Computed values

Formula, Space group, Case, Theory, Result
Au-Ag-Sn compound Au3AgSn2, #63, "(0 1 0)-oriented surface, t_film = 7.6 Å", r2SCAN+SOC, density of states N(E) averaged over approximately EF ± 0.2 eV 0.378 states/eV per atom
gold cadmium indium antimonide (Au8CdInSb6), #71, -, PBEsol, heat of formation -0.06 eV atom⁻¹